Simulation summary

[r²SCAN] In2Ag6Mg3 [#12]: ρλ along the worst axis = 16.0 ×10⁻¹⁶ Ω m²
[r²SCAN] CuNi3FeLa [#187]: ρλ along the worst axis = 18.7 ×10⁻¹⁶ Ω m², degree of transport spin polarisation = 23 %
[r2SCAN+rVV10] PdGe4 [#125]: ρλ along the worst axis = 12.6 ×10⁻¹⁶ Ω m²
[r²SCAN] AlZn3Ca2 [#8]: ρλ along the worst axis = 29.1 ×10⁻¹⁶ Ω m²
[r2SCAN+rVV10] EuCuBi [P63/mmc]: ρλ along the worst axis = 220 ×10⁻¹⁶ Ω m², degree of transport spin polarisation = 92 %
[r²SCAN] Rh3Ca2P3 [#71]: ρλ along the worst axis = 56.4 ×10⁻¹⁶ Ω m²
[r²SCAN] AlGaPt4Sc2 [#38]: ρλ along the worst axis = 25.0 ×10⁻¹⁶ Ω m²
[r²SCAN] IrNi6Cr2 [#69]: ρλ along the worst axis = 19.2 ×10⁻¹⁶ Ω m²
[r²SCAN] Ru6Nb5Mg [#71]: ρλ along the worst axis = 22.1 ×10⁻¹⁶ Ω m²
[r²SCAN] ZnCuPt [#44]: ρλ along the worst axis = 11.4 ×10⁻¹⁶ Ω m²
[r²SCAN] Al3AgSr2 [#8]: ρλ along the worst axis = 36.3 ×10⁻¹⁶ Ω m²
[r²SCAN] Fe2TaSc [#123]: ρλ along the worst axis = 28.9 ×10⁻¹⁶ Ω m²
[r²SCAN] AlAg2Pd2Sr [#65]: ρλ along the worst axis = 19.3 ×10⁻¹⁶ Ω m²
[r²SCAN] ZnMg5 [#38]: ρλ along the worst axis = 13.8 ×10⁻¹⁶ Ω m²
[r²SCAN] AgRh2Ca5 [#140]: ρλ along the worst axis = 33.9 ×10⁻¹⁶ Ω m²
[r²SCAN] Pt6UY [#123]: ρλ along the worst axis = 29.0 ×10⁻¹⁶ Ω m², degree of transport spin polarisation = -14 %